{"compound": "SrEuCu2As2", "space_group": "P-3m1", "method": "DFT (PBEsol)", "bulk modulus [GPa]": 70}
{"compound": "AgIn3P2Te2", "space_group": "P-4m2", "method": "GAM", "bulk modulus [GPa]": 39}
{"compound": "InAl2NAs2", "space_group": "P3m1", "method": "PET-OMat-S (machine-learned potential)", "bulk modulus [GPa]": 75}
{"compound": "Rh3Sn", "space_group": "Pm-3m", "method": "rev-vdW-DF2", "bulk modulus [GPa]": 214}
{"compound": "NiNb2O6", "space_group": "C2/m", "method": "DFT (PBEsol)", "bulk modulus [GPa]": 118}
{"compound": "Y3PdHg2", "space_group": "P-3m1", "method": "DFT (PBEsol)", "bulk modulus [GPa]": 82}
{"compound": "ZrTi3N2", "space_group": "Amm2", "method": "DFT (PBEsol)", "bulk modulus [GPa]": 208}
{"compound": "CsCl-type CsI", "space_group": "Pm-3m", "system": "P = 0.5 GPa", "method": "DFT (PBEsol)", "bulk modulus [GPa]": 15, "measured": "CsI (Pm-3m) at ambient pressure: bulk modulus 12.4 GPa (single crystal, 295 K, from single-crystal elastic constants)"}
{"compound": "TiMoZn4", "space_group": "F-43m", "method": "DFT (PBEsol)", "bulk modulus [GPa]": 156}
{"compound": "WVSiN", "space_group": "Pmm2", "method": "PET-MAD-S 1.6 (machine-learned potential)", "bulk modulus [GPa]": 239}
{"compound": "MnFe5Al3", "space_group": "Fmm2", "method": "PET-OMat-S (machine-learned potential)", "bulk modulus [GPa]": 163}
{"compound": "MgLaPt2Zn2", "space_group": "P-3m1", "method": "hybrid DFT (HSE06)", "bulk modulus [GPa]": 97}
{"compound": "Na2KPO4", "space_group": "I-42m", "method": "DFT (PBEsol)", "bulk modulus [GPa]": 49}
{"compound": "TiPtPd2", "space_group": "P4/mmm", "method": "DFT (PBEsol)", "bulk modulus [GPa]": 228}
{"compound": "ZrHf2Ru", "space_group": "P4mm", "method": "PET-OMAD-S (machine-learned potential)", "bulk modulus [GPa]": 119}
{"compound": "Ti3CoIr2Al6", "space_group": "Cmmm", "method": "PET-OMat-S (machine-learned potential)", "bulk modulus [GPa]": 138}